DFT results

The initial uptake of tetraisopropoxohafnium with no inhibitor on bare Cu(111) vs. β-Si3N4(0001) (6.0 nm⁻² OH, 6.0 nm⁻² NH) (p_precursor = 10 Pa) was studied in transition-state theory on rev-vdW-DF2//r2SCAN+rVV10 (no better than guessing on published processes) (remark: this method missed its lab check on sticking probabilities; first steps on ideal surfaces, not a film's selectivity; the limits are for a further step that takes 1 s or no time; the slab has a lower form; this approach missed its lab check on selectivity; uptake on Cu(111) may be too high), where its lower end of the estimated range of log10 of the Cu(111) versus hydroxylated Si3N4 uptake-rate ratio at 150 °C equals -1.2, its lower end of the estimated range of log10 of the Cu(111) versus hydroxylated Si3N4 uptake-rate ratio at 250 °C equals -2.3 and its lower end of the estimated range of log10 of the Cu(111) versus hydroxylated Si3N4 uptake-rate ratio at 350 °C equals -2.4.